Computed values

BaSrMgAs2 in Cm
functional: PBEsol+D3(BJ)
remark: doubtful: it includes the strain energy of another functional's geometry
mixing enthalpy with respect to Cmc21 Ba2MgAs2 and Cmc21 Sr2MgAs2: 8.714 meV per atom